Ti4CSb2 (I4/mmm) by DFT (LDA) -> density of states within about 0.2 eV of the Fermi energy 1.002 states/eV per atom
Pd2NiSb6 (P-31m) by r2SCAN+rVV10 -> density of states within about 0.2 eV of the Fermi energy 0.363 states/eV per atom